Computed values

| Crystal | Symmetry | Case | Theory | E_vac − E_F [eV] |
|---|---|---|---|---|
| GaHf6N3 | P2_1/m, monoclinic | (30-1) slab | r²SCAN | 4.04 |